DFT results

Q: What does rev-vdW-DF2 give for trilayer WSe2–MoSe2–WSe2 stacked AbA–BcB–CbC from the bottom up (stacking order: bottom → top, anions: uppercase, in-plane lattices: strained to match) (remark: not checked against measurements; sensitive to the choice of valence shells)?
A: The interlayer binding energy (per interface) is 22.83 meV/Å².

Q: What does LAK on r²SCAN geometries give for an O atom (bonded to 3 In and 1 Ga; to 2 In and 1 Ga without the defect; 2.75 Å from the defect) at interstitial H (charge -1; as H on metal; nearest metals Ga at 1.7 Å, In at 1.9 Å, Ga at 3.0 Å, Ga at 3.3 Å and In at 3.3 Å) in amorphous indium-gallium oxide (1:2 In:Ga) (remark: such values missed their lab check; a learned potential made the glass; usually not the lowest form at this charge; the sign means little, as η is near 1)?
A: The quadrupole coupling C_Q of ¹⁷O is 4.84 MHz.

Q: What does PBEsol at r²SCAN's lattice give for Be(Ga)-Fe(Ga) in β-Ga2O3 (charge 0, at a 6-fold site of Ga and a 4-fold site of Ga, C1 symmetry, local vibrational mode: the 2nd highest of 2) (remark: its lab check passed, but had no case like this; may lie within the host's longitudinal optical band)?
A: The harmonic wavenumber is 817 cm-1.

Q: What does r²SCAN give for the Co-Ti pair (Co on Cu's site and Ti on Cu's site) in Cu (space group Fm-3m) (108-site supercell, 2.48 Å apart, on lattice sites 2.53 Å apart, sharing 4 host neighbours, antiparallel moments)?
A: The change in the relaxation volume on pairing is -0.9 Å³, the largest displacement of a host atom is 0.06 Å, the Bader charge of Co is 0.00 e, the shortest Co-Cu distance is 2.53 Å, the displacement of Co off the lattice site is 0.01 Å and the Bader charge of Ti is 1.38 e.